| Compound | Space group | System | Functional | Remark | Result |
|---|---|---|---|---|---|
| N2O on fluorinated bixbyite In2O3(111) (10.1 F/nm²) | - | molecularly adsorbed at 0.56 per nm² | r²SCAN+rVV10 | one of several forms of this termination | deformation energy of the surface 0.06 eV; adsorbate deformation energy 0.01 eV; interaction energy of adsorbate and substrate frozen in their adsorbed geometries -0.62 eV; dispersion component of the adsorption energy from the nonlocal correlation functional -0.19 eV; ZPE change on adsorption 0.03 eV; highest harmonic wavenumber of the adsorbate 2355 1/cm |
| H_i in the interfacial region of Si3N4 on Si(001) | - | 0.2 Å into Si, measured from interface 2, 1 N bonds (q = +1), 1 Si bonds (q = -1) | DFT-HSE06 | one site in one model; shallow levels aren't counted; its depth differs with its charge | equilibrium charge state for any Fermi level position in the Si gap 1 e |
| gaseous As(SiH3)2 | - | name: bis(silyl)arsenic | binary-encounter-Bethe (BEB) theory on Hartree-Fock orbitals with an ωB97M-V threshold | not checked against measurements | total electron impact ionisation cross-section at 70 eV 12.8 Å²; total electron impact ionisation cross-section at 100 eV 11.7 Å²; total electron impact ionisation cross-section at 200 eV 8.51 Å²; total electron impact ionisation cross-section at 500 eV 4.66 Å²; total electron impact ionisation cross-section at 1000 eV 2.74 Å² |
| rutile TiO2 supercell (8 formula units) containing 1 oxygen vacancy and 2 Al substituting for Ti | - | min-energy config. found, (101) film, -2% biaxial strain, SG P1, ideal rutile axes, monodomain, 0 K, const. strain | r²SCAN+rVV10 with PBEsol's Born charges and ε∞ | this method missed its lab check; undoped rutile TiO2 comes out much too soft | static relative permittivity εr (lowest principal value) 26.6; middle principal value of the diagonalised static permittivity tensor 35.5; highest principal value of the static permittivity tensor 61.2 |
| Cl-terminated Ge(001)-(2×1) | - | reaction SiH4(g) + Cl* → SiH3* + HCl(g) (exchange with a surface group; the two bonds swap partners) at a surface Ge atom, 2.56 nm² slab cell | r²SCAN+rVV10 | not checked against measurements | adsorption energy before reaction (negative if bound) -0.12 eV; energy of the separated products relative to the separated reactants 0.16 eV; reaction energy excluding product desorption (separated reactants to adsorbed products) 0.02 eV; product desorption energy 0.15 eV |
| dissociation of adsorbed Ta(CH3)Br4 into adsorbed TaBr4 and CH3 on the Al-terminated Al3Ta(110) surface | - | - | r²SCAN+rVV10//rev-vdW-DF2 | this method puts whole depositions too far uphill | ΔEr (each adsorbed species calculated separately) -0.73 eV |
| amorphous phase of In-Ga-Zn-O with 4:1:1 cation stoichiometry | - | O atom (bonded to 4 In; 3.05 Å from the defect) at an O vacancy (charge 0; the missing O was bonded to 3 In and 1 Zn; nearest metals In at 1.7 Å, In at 2.1 Å, Zn at 2.3 Å, In at 2.4 Å and Zn at 3.3 Å) | HSE06 on r²SCAN geometries | such values missed their lab check; a learned potential made the glass; it may ionize in a larger cell | ¹⁷O quadrupolar coupling constant C_Q 2.61 MHz |
| amorphous TiO2 with 4.1 OH/nm² | - | H2O adsorbed on a full inhibitor layer of butylphosphonic acid (bound by BuPO3H2 + OH* → PC4H10O3* + H2O; 3.4 per nm²), lateral cell area: 1.46 nm² | transition-state theory on HSE06-D3(BJ)//r²SCAN+rVV10 | r2SCAN+rVV10 missed its lab check on layers' densities and losses; one patch of a glass that a learned potential made | Arrhenius activation energy of molecular desorption at 250 °C 0.50 eV; decadic logarithm of the molecular desorption rate constant in s⁻¹ at 150 °C 10.0; decadic logarithm of the molecular desorption rate constant in s⁻¹ at 250 °C 11.1; decadic logarithm of the molecular desorption rate constant in s⁻¹ at 350 °C 11.9; decadic logarithm of the molecular desorption rate constant in s⁻¹ at 450 °C 12.4 |
| Al5Mo | R-3c, #167 | Mo_Al–V_Al defect complex | PBEsol + transition-state theory with r²SCAN vibrations | the same calculation in r2SCAN missed its lab check on diffusion in compounds | log10 of the basal-plane defect diffusion coefficient in cm²/s at 300 °C -16.4 |
| Co(CH2CHCH)(CO)3 adsorbed on CoAl(110) exposing both Al and Co atoms | - | - | rev-vdW-DF2 | the program warned about an electronic state; some starts fell apart, so it may be short-lived | minimum adsorbate–surface Co–Al distance 2.35 angstrom; minimum Co-Co bond length between adsorbate and surface 2.52 angstrom; minimum adsorbate–surface C–Al distance 2.04 angstrom; minimum adsorbate–surface C–Co distance 1.86 angstrom; d_max(Co-C) within the adsorbate 2.26 angstrom; d(C–C) in the adsorbate 1.45 angstrom |
| gas-phase dissociative electron attachment e⁻ + n-C3F7OCH3 → C2F5 + CH3OCF2⁻ (rearranged) | - | parent molecule: heptafluoropropyl methyl ether | ωB97M-V//ωB97X-D3(BJ) | not checked against measurements | 0 K thermochemical threshold energy 0.05 eV |
| anatase TiO2 supercell of 16 formula units with 1 Ti replaced by Ca and 1 O vacancy | - | lowest-energy configuration found, zero stress, space group Pm | r²SCAN+rVV10 | not checked against measurements; functionals give different space groups | O weight at the valence band maximum (VBM) 0.94; Ti weight at the valence band maximum (VBM) 0.06; Ti weight at the conduction band minimum (CBM) 0.97 |